cubic Sr₂FeRhO₆ (space group Fm3̄m, #225) by r2SCAN meta-GGA => Weiss temperature 1.3 K
cubic InAl₃P₄ (space group P4̄3m, #215), point defect Ni_In by r2SCAN with HSE06 band edges => trap level Et − Ev (0/-1) 1.10 eV, trap depth Ec − Et (0/-1) 1.31 eV, trap level Et − Ev (-1/-2) 2.07 eV, trap depth Ec − Et (-1/-2) 0.34 eV
film of amorphous SiN₀.₅₂O₁.₂₂ on ML WS₂ by r2SCAN with hybrid band edges (remark: a learned potential made the glass; this method failed its lab check) => electron barrier height 2.735 eV, hole barrier height 1.751 eV
rhombohedral Ba₆IrF (space group R3̄, #148) by r2SCAN meta-GGA => magnitude of CQ(Ir) 4.61 MHz, highest NQR transition frequency for Ir 2.31 MHz, EFG tensor eigenvalue Vzz for F -0.02 ×10²¹ V/m²